Formula & Space group & Functional & Result & lab value \\
\hline
chalcopyrite CuGaS$_{2}$ & - & HSE06 & computed E$_{g}$ 2.15 eV & band gap 2.4 eV \\
trigonal Li$_{2}$ScO$_{2}$F & P$\bar{3}$m1 & r2SCAN & G-modulus 62 GPa; Young's modulus 153 GPa & - \\
monoclinic PbS & P2$_{1}$/c & r2SCAN+rVV10 & G-modulus 13 GPa; Young's modulus 34 GPa & PbS (Fm-3m): Young's modulus 70.2 GPa (300 K, ultrasonic pulse-echo); PbS (galena, Fm-3m): shear modulus 31.9 GPa (298 K, Voigt-Reuss-Hill average) \\
CsZr4N5 & R-3m & r2SCAN+rVV10 & ΔH$_{f}$ -1.70 eV/atom & - \\
Pt3Ge2 & Cmcm & r2SCAN & magnetic moment per atom 0.00 μ_B/atom & - \\
Be2SeS & R3m & HSE06 & computed E$_{g}$ 3.44 eV & - \\
orthorhombic LiCuO$_{2}$ & Pnnm & r2SCAN & D$_{calc}$ 4.71 g/cc; cohesive energy 4.02 eV/atom & - \\
tetragonal YbCl$_{2}$ & P4$_{2}$/mnm & HSE06 & magnetic moment per atom 0.00 μ_B/atom & - \\